Calculated properties

Sc6Sn2N (Fm-3m); DFT (PBEsol); electronic DOS in a window of about ±0.2 eV centered on the Fermi energy 1.043 states/eV per atom; Voigt–Reuss–Hill shear modulus 44.53 GPa; Young's modulus (Voigt–Reuss–Hill average) 114.1 GPa; C11 126.0 GPa; C12 67.50 GPa; C44 58.99 GPa
ZrPtZn2 (F-43m), (110) surface, 4.5 Å film; DFT (PBEsol); electronic DOS in a window of about ±0.2 eV centered on the Fermi energy 0.922 states/eV per atom
C4Ti2VW (C2/m), (010) facet, 7.5 Å slab; DFT (r2SCAN); electronic DOS in a window of about ±0.2 eV centered on the Fermi energy 0.417 states/eV per atom
BiIn2IrO8 (Cmmm), (010) facet, 6.9 Å slab; DFT (PBEsol) (remark: not the ground state); electronic DOS in a window of about ±0.2 eV centered on the Fermi energy 0.166 states/eV per atom; spin polarization near the Fermi level 33.93 %; maximum site-projected spin moment 0.792 μB
VPd7 (I4/mmm), (100) surface, 3.9 Å film; DFT (PBEsol); electronic DOS in a window of about ±0.2 eV centered on the Fermi energy 0.805 states/eV per atom
CuNb2 (I4/mcm), (101) facet, 13.3 Å slab; DFT (r2SCAN); electronic DOS in a window of about ±0.2 eV centered on the Fermi energy 1.067 states/eV per atom
LaRhNiSnSb (P4/nmm), (100) surface, 4.4 Å film; HSE12s+SOC; electronic DOS in a window of about ±0.2 eV centered on the Fermi energy 0.499 states/eV per atom
Cu3Al4 (R3m); DFT (PBEsol); electronic DOS in a window of about ±0.2 eV centered on the Fermi energy 0.343 states/eV per atom; Voigt–Reuss–Hill shear modulus 42.51 GPa; Young's modulus (Voigt–Reuss–Hill average) 113.0 GPa; C11 159.7 GPa; C12 86.99 GPa; C13 79.79 GPa
Sc2SeSi (R-3m), (11-20) facet, 7.6 Å slab; BEEF-vdW; electronic DOS in a window of about ±0.2 eV centered on the Fermi energy 0.384 states/eV per atom
Ag2CuIn4 (C2/m), (001) surface, 10.8 Å film; HSE12s (remark: doubtful); electronic DOS in a window of about ±0.2 eV centered on the Fermi energy 0.365 states/eV per atom
AsIn2Sb (P4/nmm); DFT (r2SCAN) (remark: doubtful); electronic DOS in a window of about ±0.2 eV centered on the Fermi energy 0.321 states/eV per atom
CuLa3 (P4/mmm); HLE17; electronic DOS in a window of about ±0.2 eV centered on the Fermi energy 2.435 states/eV per atom; mean Fermi velocity ⟨vF⟩ 1.789 10⁵ m/s
Ba3Ge4Pd2 (C2/m), (110) facet, 11.9 Å slab; DFT (PBEsol); electronic DOS in a window of about ±0.2 eV centered on the Fermi energy 0.688 states/eV per atom
Cr5Mn, (100) film, about 13 Å thick ({100} on the underlying cubic axes), with Mo for the outermost Cr; DFT (r2SCAN); electronic DOS in a window of about ±0.2 eV centered on the Fermi energy 0.797 states/eV per atom
Ag2AlAu5 (Pbam), (100) facet, 8.4 Å slab; MGGAC; electronic DOS in a window of about ±0.2 eV centered on the Fermi energy 0.326 states/eV per atom
AuC2Cr4Ge (P-6m2); DFT (r2SCAN); electronic DOS in a window of about ±0.2 eV centered on the Fermi energy 0.864 states/eV per atom